r²SCAN+rVV10 predicts that Ba3 Ge2 Zn1 (Pnma) has a mass density of 5.17 g/cm3, an energy relative to competing phases of 53 meV/atom, an atomisation energy per atom of 3.33 eV per atom and a N(E$_F$) of 0.10 per eV per atom.
r²SCAN+rVV10 gives As2 Mn1 Se4 (R$\bar{3}$m) a V/N of 22 Å^3/atom.
r²SCAN+rVV10 predicts that the (110) surface plane of Al31 Bi16 Pd1 Sb16 (C2) has a specific surface energy of 0.8 J/m2.
r²SCAN+rVV10 gives Ba2 Ge4 Ni5 (C2/m) a shear modulus μ of 29 GPa and an E of 76 GPa.
r²SCAN+rVV10 gives Ca1 Ge1 N1 (P4/nmm) a net spin moment of 0.0 μB per atom.
r2SCAN meta-GGA gives Hf2 O5 Sn1 (Pmmn) a computed band gap E$_g$ of 2.5 eV.
r2SCAN meta-GGA predicts that Hf4 In5 Ir2 (P2/m) has an enthalpy of formation of -0.6 eV per atom.
r²SCAN+U+rVV10 predicts that the (10$\bar{1}$) surface plane of ferrous oxide (C2/c) has a specific surface energy of 1.0 J/m2.
r2SCAN meta-GGA gives Ba8 N8 O16 Ta7 W1 (P4mm) a V/N of 14 Å^3/atom.
r²SCANh gives ordered Ba$_{0.5}$Sr$_{0.5}$Hf$_{0.0625}$Ti$_{0.9375}$O$_3$ (Imm2) a computed band gap with SOC of 3.14 eV, a mass density of 5.77 g/cm3 and an energy relative to competing phases of 15 meV/atom.
r2SCAN meta-GGA gives a neutral O vacancy in Sr2Ir3O8 (R-3m) a change in total cell magnetization due to one vacancy of -0.05 μB.
HSE06 hybrid DFT gives Ba2 O5 Se1 (Pnma) a V/N of 16 Å^3/atom.
r²SCAN+rVV10 gives Y3CuSn2 (Pnma) an enthalpy of formation of -0.7 eV per atom.
HSE06 hybrid DFT gives Ag1 Pb1 Sb1 Te3 (P3m1) a computed minimum vertical gap between the valence and conduction bands of 0.74 eV.
the study of a defect in HSE06 (with r²SCAN+rVV10's lattice and size correction) gives interstitial Ag in Cu2Ga2Te3S (C2) a donor level below the CBM (HSE06) of 0.33 eV, a defect acceptor charge transition level (CTL) relative to E$_V$ from the HSE06 hybrid functional of 1.23 eV and a deepest defect energy level above the VBM or below the CBM, whichever is closer (DFT-HSE06) of 0.33 eV.
r2SCAN meta-GGA predicts that molybdenum(VI) nitride trichloride (P$\bar{1}$) has a shear modulus μ of 4 GPa and an E of 11 GPa.
r²SCAN+rVV10 gives Bi3 Sb1 Te6 (P2$_1$/m) a net spin moment of 0.0 μB per atom.
r²SCAN+rVV10 predicts that the (110) surface plane of Al1 Li1 Se4 Zn2 (I$\bar{4}$2m) (remark: from the mean of two faces 0.6 eV apart; about 0.6 eV less on a face of like energy) has a semilocal ionization energy of 6.27 eV and an electron affinity E$_{ea}$ calculated with a semilocal XC functional of 3.66 eV.
r2SCAN meta-GGA gives the (210) surface of Li2Ga2TeSe3 (C2) a specific surface energy of 0.5 J/m2.
r²SCAN+rVV10 predicts that Ag16CuIn15Te24Se8 (P1) has a B$_0$ of 47 GPa.
optB86b-vdW predicts that Te2 Zr3 (I4/mmm) has a V/N of 25 Å^3/atom.
HSE06 hybrid DFT gives O8 Si1 Zr3 (I$\bar{4}$2m) a computed minimum vertical gap between the valence and conduction bands of 5.91 eV, a computed band gap with SOC of 5.70 eV, a mass density of 5.59 g/cm3 and an energy relative to competing phases of 55 meV/atom.
r2SCAN meta-GGA predicts that the (010) surface plane of Bi3 O36 Sc1 Ta12 (Cm) (remark: may be polar) has a specific surface energy of 1.4 J/m2.
r²SCAN+U gives Ba4Mo3O10 (I4/mmm) a mass density of 6.67 g/cm3 and an energy relative to competing phases of 11 meV/atom.